Compound & Symmetry & Functional & Remark & Energy relative to the composition-weighted average of SnTe and SnSe in their Fm$\bar{3}$m forms [meV per atom] \\
\hline
Sn$_4$Te$_3$Se & #221 & LAK & doubtful: it includes the strain energy of another functional's geometry & 19.76 \\